DFT results

Task: estimate the DFT-PBEsol result for the band of the wag of SiH2 bonded to two Si (mixed with the bend of SiH bonded to Cl and two Si; one mode per cell) at the reacting site before the step Cl* + H* → HCl(g) (with one atom from each of two neighbouring top atoms that aren't dimerised (SiH-Cl and SiH-H); each site atom also has an outer H) on Si(001)-2×1 with all other surface sites capped by H (simulation cell of 2.4 nm²) (remark: not checked against measurements).
Answer: IR intensity per cell with the field normal to the surface 0.0 km/mol

Task: estimate the DFT-PBEsol result for the band of the C-C stretch of CH bonded to two C and Hf (mixed with the rock of CH3 bonded to N; skeletal bend at Hf bonded to five C, two N and O; the lower in wavenumber of 2 such; one mode per cell) at the reacting site before the step O-Hf(C5H5)(NMe2)2* → O-HfH(C5H5)(NMe2)* + MeN=CH2 (earlier: HfCp(NMe2)3 binds at O-H and loses NMe2 as HNMe2) on α-cristobalite SiO2(101) surface with 4.9 single silanol groups per nm² (simulation cell of 1.6 nm²) (remark: not checked against measurements).
Answer: IR intensity per cell with the field normal to the surface 0.5 km/mol